Computed values

We ran LDA (VWN) on berndtite (SnS₂) [P3̄m1] (remark: doubtful: it includes the strain energy of another functional's geometry) and found that its ΔE (vs. Fd3̄m phase) is -6.42 meV atom⁻¹.